We ran r²SCAN on a Ga atom (bonded to 4 O; to 5 O without the defect; 3.92 Å from the defect) at an O vacancy (charge 0; the missing O was bonded to 2 In and 1 Ga; nearest metals Ga at 1.4 Å, In at 2.1 Å, In at 2.5 Å, Ga at 2.9 Å and Ga at 3.3 Å) in amorphous In-Ga oxide (In:Ga = 1:2) (remark: not checked against measurements; a learned potential made the glass; with the core hole its sign may differ) and found that its initial-state chemical shift of the Ga 1s binding energy from its mean in the defect-free film is -0.01 eV and its Ga 1s binding energy shift in the initial-state approximation, relative to the same atom without the defect is 0.15 eV.
We ran RPBE on r²SCAN geometries on an extra Li atom in amorphous WSi2 (relaxed from the largest voids, mean over sites) (remark: not checked against measurements; a learned potential made the glass) and found that its solution energy relative to bulk Li is -0.41 eV.
When an N atom (in C6H18N3Sn; bonded to 2 C and Sn, and to Si of the surface; N-C 1.49 Å, N-Sn 2.30 Å, N-surface Si 1.89 Å) of reacted Sn(NMe2)4 (split into C6H18N3Sn (on Ni and Si) and C2H6N (on Si)) on bare Pnma-NiSi(010) (shortest cell edge along b) (at a coverage of 0.44/nm²) is calculated with PBEsol ΔSCF on r²SCAN+rVV10 geometries (remark: not checked against measurements; the thin slab distorts; the surface is metastable, as it has a lower form; other products may be lower), the vacuum-referenced N 1s binding-energy shift (using the adsorbate-free surface work function) relative to N bonded to 2 C and Sn in gaseous Sn(NMe2)4 is 0.73 eV.
When outward diffusion of H at the ferromagnetic Ni(111) surface (the most weakly bound atom of an adsorbed layer of 10.5 H atoms/nm² (5 per cell), with the others left on the surface, from its most stable site up to 2.15 Å deep to that on the surface, no tunneling) is calculated with BEEF-vdW + harmonic transition-state theory on rescaled rev-vdW-DF2 geometries and vibrations (remark: not checked against measurements), the log10 k (k in s⁻¹) at 200 °C is 9.9, the log10 k (k in s⁻¹) at 300 °C is 10.5 and the log10 k (k in s⁻¹) at 400 °C is 10.8.
We ran r²SCAN on HSE06 geometries on the (Mn_Ga–Mg_Ga) defect complex in gallium nitride (GaN) (charge -1, spin 2, about Cs symmetry, nucleus: Ga with 4 N at 1.92 to 1.96 Å, 3.21 Å from the atom with the most spin, mean of 2 alike) and found that its ⁶⁹Ga nuclear quadrupole coupling eQV_zz/h is -10.6 MHz and its atomic spin population (Voronoi partitioning) is 0.009 electrons.
When Ti on W's site in free-standing monolayer WSe2 (2H) under 2% biaxial compression is calculated with r²SCAN+rVV10 (remark: such values missed their lab check), the (+1/0) CTL above the VBM is -0.20 eV, the (+1/0) CTL below the CBM is 1.97 eV, the Fermi-level position of the +1/0 charge-state transition, with the vacuum level as zero is -5.47 eV, the (0/-1) CTL above the VBM is 0.59 eV, the (0/-1) CTL below the CBM is 1.17 eV and the Fermi-level position of the 0/-1 charge-state transition, with the vacuum level as zero is -4.67 eV.
When gaseous AlH3(PMe3) (name: trihydrido(trimethylphosphine)aluminium) is calculated with G0W0@ωB97X-D3(BJ)//ωB97X-D3(BJ), the ionization energy of occupied level 1, counted from the highest, degenerate levels grouped is 10.0 eV.
When the (H_i–O_N) defect complex in beta-silicon nitride (P6_3/m, #176) (at the N site with 3 Si neighbors (average distance 1.74 Å), spin moment 0 μB in the -2 charge state and 1 μB in the -3 charge state, with the -2 charge state in a metastable structure) is calculated with HSE (remark: it has rearranged away from the named sites; one charge is never the lowest (negative U); the pair isn't bound at some charges), the configuration-coordinate difference ΔQ between the q = -2 and q = -3 equilibrium geometries is 2.44 amu^½ Å and the largest atom displacement on changing charge state, -2/-3 is 0.24 Å.
We ran harmonic transition-state theory on r²SCAN+rVV10//rev-vdW-DF2 on the reaction Rh(cod)(Cp)* + O* → Rh(cod)* + cyclo[CH(O)CHCHCHCH]* on Rh(211) precovered with 7.9 O per nm² (1.78 nm² cell, cod: 1,5-cyclooctadiene) (remark: the same calculation in rev-vdW-DF2 missed its lab check on clean surfaces' barriers; the surface itself rearranges; the layer rearranges into a higher form than its reference, and a lower one may exist; an adsorbate's ring lies on the surface, and has nearly left its metal; the barrier may be too high, as the path starts above the reactants' lowest state; the barrier may be too low, as DFT didn't follow the whole path; DFT didn't follow the whole path; the slab's lower magnetic state isn't used; may be too fast, as any rise to the separated fragments isn't counted) and found that its log10 of the forward rate constant in s⁻¹ at 200 °C, per site at unit coverages is -7.5, its log10 of the forward rate constant in s⁻¹ at 300 °C, per site at unit coverages is -3.7 and its log10 of the forward rate constant in s⁻¹ at 400 °C, per site at unit coverages is -1.1.
We ran r²SCAN+rVV10 on a single Bi adatom at a square-microfacet (A-type) step on the Re(0001) surface (remark: this method missed its lab check on metal adatoms) and found that its E_ads at the step foot (vs. free atom, negative = bound) is -5.024 eV.
We ran r²SCAN on an O atom (bonded to 3 Ga; 2.45 Å from the defect) at an O vacancy holding one H (charge -1; as H on metal; the missing O was bonded to 4 Ga; nearest metals Ga at 1.4 Å, Ga at 1.8 Å, Ga at 2.3 Å, Ga at 2.5 Å and Ga at 3.3 Å) in amorphous In-Ga oxide (In:Ga = 1:5) (remark: not checked against measurements; a learned potential made the glass; it may ionize in a larger cell; metals trap two of the electrons, and in HSE06 such forms are almost never as stable as charge +1; without the cell's charged background, about 0.2 eV higher per unit of positive charge; with the core hole its sign may differ) and found that its initial-state chemical shift of the O 1s binding energy from its mean in the defect-free film is -0.46 eV and its O 1s binding energy shift in the initial-state approximation, relative to the same atom without the defect is -0.24 eV.
When the Cu-F pair (Cu on Ru's site and F off-centre on a vacant Ru site) in ruthenium (Ru) (P6_3/mmc, #194) (supercell, N_sites = 96) is calculated with PBEsol on rescaled r²SCAN geometries (remark: the same calculation in r2SCAN missed its lab check on indium's pairs in Cu and Ag; may include binding to the vacancy beside F), the binding energy of the lowest-energy configuration found (positive = attractive) is 0.501 eV.
When Zn_Si near the a-SiO2/a-InGaZnO4 interface (model 2) (1.9 Å deep in the a-SiO2 layer measured from interface 2, bonded to 4 O) is calculated with HISS (remark: one site in one model; a metastable level in HSE06; includes a wider rearrangement of the stack; involves a charge at which the stack's own anions bond to each other; the same calculation in HSE06 missed its lab check), the 0/-1 trap level above the valence band edge of amorphous InGaZnO4 is 2.50 eV.
When the band of the Si-O stretch of OH bonded to Si (mixed with the motion of the slab's own bonds; 2 modes per cell) at the reacting site before the step O-HfCl3* + tBuOH → O-HfCl2(OtBu)* + HCl (earlier: HfCl4 binds at O-H and loses Cl as HCl) on α-cristobalite SiO2(101) with 4.9 single silanols per nm² (1.6 nm² cell) is calculated with r²SCAN+rVV10 (remark: not checked against measurements), the IR intensity per cell with the field normal to the surface is 15 km/mol.
When an extra F atom in amorphous Ta50C25N25 (in one cell, at the highest saddle of the easiest endless path, with nearby atoms Ta 2.10, Ta 2.16, N 2.23, N 2.25, Ta 2.40, Ta 2.57 Å away, without zero-point energy) is calculated with PBEsol on rescaled r²SCAN geometries (remark: not checked against measurements; an unconverged hop may be higher; for H in metallic glasses such barriers are mostly above the measured ones; a learned potential made the glass), the activation energy for permeation per atom relative to F2 gas is -0.55 eV.
We ran BEEF-vdW on rev-vdW-DF2 geometries on an ordered monolayer of the phosphonic acid C11H25O4P (R-PO(OH)2 → RPO3H* + H*, R = 11-hydroxyundecyl, H* on a surface anion) on clean monoclinic ZrO2(-111) (Γ = 2.25 molecules nm⁻², 1/cell) (remark: this kind of calculation missed its lab check; such changes were mostly too negative; protons moved, so the layer isn't quite the equation's product) and found that its work function change upon coating (vacuum level shift, no band bending) is -0.30 eV.
When the reaction AlF* → Al* + F* on Al-terminated D023-ZrAl3(110) is calculated with harmonic transition-state theory on optB88-vdW//rev-vdW-DF2 (remark: the same calculation in rev-vdW-DF2 missed its lab check on barriers), the log10(kf/s⁻¹) at 200 °C is 10.0, the log10(kf/s⁻¹) at 300 °C is 10.4, the log10(kf/s⁻¹) at 400 °C is 10.7, the log10 of the reverse rate coefficient in s⁻¹ per surface site at 300 °C, for unit coverages of the reacting species is 8.4 and the log10 of the reactive sticking probability at 300 °C is 0.0.
We ran r²SCAN+rVV10 on a surface Zn atom (bonded to 4 O; 1.3 Å below the adsorbate-free surface's top heavy atom; one of 2 alike) beside the adsorbed product of the step O-SnMe3* + H2O → O-SnMe2(OH)* + CH4 (earlier: SnMe4 binds at O-H and loses Me as CH4) on hydroxylated wurtzite ZnO(0001), with 5.6 bridging OH per nm² (coverage 0.92 per nm²) (remark: the slab has an unscreened polarization field; the product may have lower forms) and found that its min. Zn-O bond distance is 1.97 Å and its max. Zn-O bond distance is 2.05 Å.
We ran r²SCAN+rVV10 on the reaction Si-H* + W(NtBu)2(NMe2)2 → Si-NMe2* + WH(NtBu)2(NMe2) (ligand's swap with surface hydrogen) on Si(100)-(2×1), with one H on each dimer atom (1.18 nm² cell) and found that its TS bond length of the new Si-N bond is 2.55 Å, its TS bond length of the new W-H bond is 2.50 Å, its saddle-point distance R(Si···H) of the bond broken in the reaction is 1.51 Å and its saddle-point distance R(W···N) of the bond broken in the reaction is 2.05 Å.
We ran r²SCAN on an O atom (bonded to 1 In and 3 Zn at 1.97 to 2.27 Å) in amorphous In-Ga-Zn oxide (In:Ga:Zn = 5:1:3) (defect-free, quenched sample 5) (remark: such values missed their lab check; a learned potential made the glass) and found that its C_Q (e²qQ/h) of ¹⁷O is -1.58 MHz and its EFG asymmetry parameter η is 0.79.
When heavily doped Si (Fd-3m) with Mn substituting for 1.56% of the host atoms (7.7×10²⁰ cm⁻³) (neutral dopant in a -43m configuration, repeated periodically, cell clamped at the dopant-free r2SCAN lattice, SO coupling ignored) is calculated with HSE06 on r²SCAN geometries (remark: not checked against measurements), the doping-induced conduction band edge shift (aligned at the host cores) is 0.059 eV, the fraction of spectral weight preserved at the conduction band edge is 94 %, the Mn contribution to the conduction band minimum is 5.0 % and the energy of the minority-spin conduction band edge relative to the majority-spin edge is -0.072 eV.
We ran ωB97M-V/SMD//B3LYP-D4 on the aqueous oxidation of the Si-Si bond of SiH(OH)-Si on an edge of a ten-atom cage cut from silicon and capped with H, as on a (100) face (a cluster model of silicon) by H2SO5 (3 further explicit waters, etchant at 1 mol/L, its parts already together, multistep oxidation) (remark: this method missed its lab check; the change with temperature is unreliable) and found that its effective activation Gibbs energy at 80 °C (maximum rise above the lowest preceding minimum, reactants included) is 115.7 kJ mol⁻¹, its log10 of the reaction rate per bond in 1/s from the Eyring equation at 80 °C with the preassociated etchant complex at 1 M is -4.3, its effective activation Gibbs energy at 130 °C (maximum rise above the lowest preceding minimum, reactants included) is 126.5 kJ mol⁻¹ and its log10 of the reaction rate per bond in 1/s from the Eyring equation at 130 °C with the preassociated etchant complex at 1 M is -3.5.
We ran LAK + Landauer transport on hydrogen at a Σ7 (321)[-111] symmetrical tilt grain boundary in face-centered cubic iridium (interstitial impurity, 3.62 impurity atoms per nm²) (remark: the same calculation in r2SCAN missed its lab check on pure metals' clean boundaries; may not be converged) and found that its solute-induced increase in specific grain boundary resistance is -0.069 fΩ m², its area-specific resistance is 0.747 fΩ m², its mean electron reflectivity is 59.6 % and its G/A (Landauer) is 0.7975 ×10¹⁵ S/m².
We ran r²SCAN+rVV10//rev-vdW-DF2 on Zr(cyclo[C(CH2)CHCHCHCH])(CH3O)(MeCp)(CH3) adsorbed on Si-terminated ZrSi2(021) (axes c < a < b) (remark: the same calculation in rev-vdW-DF2 missed its lab check) and found that its formation energy referenced to solid Zr and gas-phase CH4, H2O and H2 is 11.67 eV.
When thermal ALD of Ti5Si3 on Si/Ti-terminated Ti5Si3(0001) using TiI4, Si2Cl6 and H2 in sequence (doses: 10 Pa for 2 s then 100 Pa for 10 s then 100 Pa for 10 s, with 5 s purges) is calculated with a mean-field microkinetic model on optB88-vdW//rev-vdW-DF2 (worse than guessing on published processes) (remark: this model missed its lab check; some by-products' volatility is assumed; etching; that may be false, as this functional puts deposition too far uphill; the amount may depend on the film's assumed reach), the net number of Si atoms deposited per unit area per cycle at 400 °C is -5.6 atoms/nm² and the net number of Ti atoms deposited per unit area per cycle at 400 °C is -9.4 atoms/nm².
When one rhodium atom incorporated in MnP-type RhSi at the silicon lattice site 1.4 Å below the (011) surface terminated by silicon (crystal axes b, a, c in order of increasing length) is calculated with RPBE on rescaled rev-vdW-DF2 geometries (remark: the same calculation in rev-vdW-DF2 missed its lab check on pure metals), the substitution energy of Rh for Si relative to bulk Rh and bulk Si is 2.76 eV and the solute segregation energy (zero at the corresponding site 4.2 Å deep, negative where this site is more stable) is -0.45 eV.
We ran ωB97M-V/C-PCM//B3LYP-D4 on the aqueous cleavage of the Si-O bond of Si(CH=CH2)(CH3)2-OSiH3 (a cluster model of a silylated oxide or low-k film) by water (+3 explicit H2O, pure H2O, direct, no adduct) (remark: this method missed its lab check) and found that its ΔG(separated reactants → reactant complex) at 25 °C is 27.6 kJ mol⁻¹, its ΔG‡ relative to separated reactants (Si-O forming, Si-O breaking, 4 H transfers, 25 °C) is 152.8 kJ mol⁻¹ and its relative free energy of the product complex (PC) at 25 °C, with the sum of the isolated reactants set to zero is 35.5 kJ mol⁻¹.
When the 102 O atoms in amorphous In-Ga-Zn-O (In:Ga:Zn = 1:4:1) (defect-free, melt-quenched sample 6) is calculated with r²SCAN (remark: such values missed their lab check; a learned potential made the glass), the mean absolute C_Q(¹⁷O) (all sites) is 4.87 MHz, the site-averaged magnitude of the ¹⁷O NMR quadrupolar coupling C_Q (86 sites with 3 metal atoms in the first coordination shell) is 5.17 MHz and the site-averaged magnitude of the ¹⁷O NMR quadrupolar coupling C_Q (14 sites with 4 metal atoms in the first coordination shell) is 2.96 MHz.
When S trapped at a vacancy of Ni in Ni2Si (Pnma) (the lowest of the inequivalent Ni sites, S next to 8 Ni, one Si atom moved from its own site to a site of Ni, including the vacancy's formation, S taken from H2S with release of H2, removed Ni referred to the pure element) is calculated with r²SCAN+rVV10 on rescaled r²SCAN geometries (remark: not checked against measurements), the solution energy E_sol excluding zero-point energy is 3.26 eV and the zero-point-corrected dissolution energy (zero-point term from r²SCAN) is 3.18 eV.
When In on Si's site near the interface of HfO2 on Si(001) (3.0 Å into the Si from interface 1, the upper (001) face of Si against HfO2) is calculated with TASK (remark: one site in one model; shallow levels aren't counted), the equilibrium trap charge state with EF at Ev of Si is 0.00 e and the stable charge state at the Si CBM is -1 e.
When Gd-substituted Pbca HfO2 (antipolar orthorhombic), Gd/(all cations) = 6.25%, compensating O vacancy site fraction = 1.56% (in-plane lattice fixed to the polar phase's (111) plane at +3% biaxial strain, most stable orientation of this phase, one Hf30Gd2O63 special quasirandom structure) is calculated with GGA-PBEsol (remark: not checked against measurements), the ΔE relative to the polar Pca2_1 film is -4.5 meV per formula unit.
We ran transition-state theory with Eckart tunneling on CCSD(T)//ωB97X-D3(BJ) on the gas-phase protolysis InCl3 + HBr → InBrCl2 + HCl (remark: the same calculation in ωB97M-V missed its lab check on rates; overstated, as the saddle lies below the reactants; its basis overbinds saddles with such heavy atoms, so the barrier is probably too low) and found that its log10 of the high-pressure-limit rate constant (cm³ molecule⁻¹ s⁻¹) at 100 °C is -10.9, its log10 of the high-pressure-limit rate constant (cm³ molecule⁻¹ s⁻¹) at 200 °C is -11.3, its log10 of the high-pressure-limit rate constant (cm³ molecule⁻¹ s⁻¹) at 300 °C is -11.6 and its log10 of the high-pressure-limit rate constant (cm³ molecule⁻¹ s⁻¹) at 400 °C is -11.7.